DFT results

Q: What does DFT-r2SCAN give for Ti in fcc Cu at the Σ = 11 symmetric tilt boundary, GB plane (113), rotation axis [1-10] (one solute atom per 0.85 nm²) (remark: only its sign was checked against measurements)?
A: The Rice-Wang embrittlement energy per solute atom, signed negative for embrittlers and positive for cohesion enhancers, solute not redistributed after cleavage is 0.47 eV and the change in work of separation per area, solute retained at the site exposed by cleavage is 0.09 J m-2.